Calculated properties

GaN (P63mc), ordered Si-for-Ga substitution (1 per 8 Ga sites), wurtzite, charge-neutral Ga7SiN8 supercell, space group P3m1, uniaxial tension along [0001], other stress components relaxed
functional: RPBE
σ_true at 10.9% tensile strain: 18.7 GPa
σ_true at 12.5% tensile strain: 18.2 GPa

AlN (P63mc), ordered C-for-Al substitution (1 per 8 Al sites), wurtzite structure, neutral Al7CN8 supercell, space group Cm, uniaxial tension along [0001], all other stress components relaxed
functional: DFT-r2SCAN
remark: the cell distorts with no load, and only one orientation of that was followed
σ_true at 12.8% tensile strain: 32.8 GPa
σ_true at 13.1% tensile strain: 32.7 GPa
σ_true at 13.4% tensile strain: 32.3 GPa
σ_true at 13.8% tensile strain: 31.1 GPa

ZrAl3 (I4/mmm), D023 structure, in tension along [110], other stresses relaxed
functional: DFT-r2SCAN
σ_true at 15% tensile strain: 18.0 GPa
σ_true at 17.5% tensile strain: 18.5 GPa
σ_true at 20% tensile strain: 18.1 GPa

CuI (F-43m), tensile axis ∥ [110], all other σ_ij = 0
functional: DFT-r2SCAN
σ_true at 15% tensile strain: 4.60 GPa

ZrN (Fm-3m), in tension along [111], other stresses relaxed
functional: DFT-r2SCAN
σ_true at 15% tensile strain: 47.6 GPa
σ_true at 17.5% tensile strain: 54.7 GPa

W (Im-3m), ordered Bi-for-W substitution (1 per 16 W sites), W15Bi (Pm-3m), neutral cell, [100] uniaxial tension with lateral and shear stresses relaxed
functional: DFT-PBEsol
σ_true at 1% tensile strain: 3.02 GPa
σ_true at 2.5% tensile strain: 7.13 GPa
σ_true at 5% tensile strain: 12.9 GPa
σ_true at 7.5% tensile strain: 17.2 GPa
σ_true at 10% tensile strain: 20.0 GPa
σ_true at 12.5% tensile strain: 20.9 GPa

Ru (P63/mmc), ordered Mo-for-Ru substitution (1 per 16 Ru sites), electrically neutral P-6m2 cell of Ru15Mo, tensile test along [0001], fully relaxed apart from the imposed strain
functional: RPBE
σ_true at 1% tensile strain: 5.11 GPa
σ_true at 2.5% tensile strain: 12.3 GPa
σ_true at 5% tensile strain: 22.8 GPa
σ_true at 7.5% tensile strain: 31.5 GPa
σ_true at 10% tensile strain: 38.3 GPa
σ_true at 10.6% tensile strain: 39.2 GPa

InP (P63mc), hexagonal wurtzite, tensile loading parallel to [2-1-10], cell otherwise free to deform
functional: DFT-PBEsol
σ_true at 1% tensile strain: 0.86 GPa
σ_true at 2.5% tensile strain: 2.09 GPa
σ_true at 5% tensile strain: 3.94 GPa
σ_true at 7.5% tensile strain: 5.59 GPa
σ_true at 10% tensile strain: 6.96 GPa
σ_true at 12.5% tensile strain: 8.07 GPa

Mo3Si (Pm-3n), Cr3Si-type phase, stretched in the [100] direction under uniaxial stress conditions
functional: DFT-r2SCAN
σ_true at 1% tensile strain: 4.09 GPa
σ_true at 2.5% tensile strain: 9.67 GPa
σ_true at 5% tensile strain: 17.6 GPa
σ_true at 7.5% tensile strain: 24.0 GPa
σ_true at 10% tensile strain: 29.0 GPa
σ_true at 12.5% tensile strain: 32.8 GPa

Mo (Im-3m), ordered Li-for-Mo substitution (1 per 16 Mo sites), Mo15Li (Pm-3m), neutral cell, [100] uniaxial tension with lateral and shear stresses relaxed
functional: RPBE
σ_true at 13.3% tensile strain: 23.7 GPa
σ_true at 15% tensile strain: 23.2 GPa
σ_true at 17.5% tensile strain: 20.3 GPa

TiAl3 (I4/mmm), D022 structure, in tension along [001], other stresses relaxed
functional: DFT-PBEsol
σ_true at 15% tensile strain: 22.1 GPa
σ_true at 17.5% tensile strain: 23.8 GPa
σ_true at 20% tensile strain: 25.1 GPa

RuSi (Pm-3m), tensile axis ∥ [211], all other σ_ij = 0
functional: RPBE
σ_true at 1% tensile strain: 2.06 GPa
σ_true at 2.5% tensile strain: 5.12 GPa
σ_true at 5% tensile strain: 9.65 GPa